Computed values

Compound & System & Method & Remark & O K-edge absorption onset at a cross section of 0.25 Mb [eV] & Centre of gravity of the oxygen K-edge X-ray absorption spectrum over 528–548 eV [eV] & Oxygen K-edge absorption peak energy (1st of 3 peaks) [eV] & Energy of the 2nd of 3 peaks in the O K-edge XANES [eV] & O K-edge photoabsorption peak location (no. 3 of 3) [eV] \\
\hline
amorphous InGaZnO4 of low density (4.75 g/cm³) & O atom (neighbours Ga at 1.81 Å (which has 4 O), Ga at 1.86 Å (4 O), In at 2.08 Å (5 O)), defect-free, quenched sample 4, 1 eV broadening, energy scale calibrated to ZnO's measured peak & LAK with a full core hole on r2SCAN geometries & such values missed their lab check; a learned potential made the glass & 532.59 & 538.65 & 535.2 & 538.9 & 544.5 \\
amorphous 2:2:1 indium-gallium-zinc oxide & O atom (neighbours Ga at 1.84 Å (which has 4 O), In at 2.20 Å (6 O), In at 2.32 Å (6 O), In at 2.40 Å (5 O)), defect-free, quenched sample 3, 1 eV broadening, energy scale calibrated to ZnO's measured peak & r2SCAN with half a core hole & such values missed their lab check; a learned potential made the glass & 531.62 & 538.44 & 533.3 & 538.2 & 544.6 \\
amorphous 1:3:6 indium-gallium-zinc oxide & O atom (neighbours Ga at 1.81 Å (which has 4 O), Zn at 1.88 Å (4 O), Zn at 1.91 Å (4 O); 2.96 Å from the defect) at an O vacancy (charge +2; the missing O was bonded to 1 Ga and 3 Zn; nearest metals Zn at 2.0 Å, Zn at 2.5 Å, Zn at 2.7 Å, Ga at 2.8 Å and Ga at 3.1 Å), 1 eV broadening, energy scale calibrated to ZnO's measured peak & r2SCAN with a full core hole & such values missed their lab check; a learned potential made the glass; includes a lasting rearrangement of the glass & 531.95 & 538.99 & 534.4 & 537.8 & 543.5 \\
a-In-Zn-O (cation ratio In:Zn = 1:1) & O atom (of a hydroxyl; neighbours Zn at 2.13 Å (which has 4 O), In at 2.19 Å (6 O), In at 2.20 Å (6 O); H at 1.010 Å; 1.01 Å from the defect) at interstitial H (charge +1; as a hydroxyl; nearest metals Zn at 2.4 Å, Zn at 2.6 Å, In at 2.6 Å, In at 2.8 Å and In at 3.0 Å), 1 eV broadening, energy scale calibrated to ZnO's measured peak & LAK with a full core hole on r2SCAN geometries & such values missed their lab check; a learned potential made the glass & 533.19 & 539.53 & 534.9 & 536.9 & 539.6 \\